{"formula": "Al2Co3RhNi2", "sg": "Fmmm", "xc": "AM05+SOC", "remark": "doubtful: it includes the strain energy of another functional's geometry", "ΔE_mix vs. P4/mmm AlCo2Ni and P4/mmm AlRh2Ni [meV/atom]": 36.31}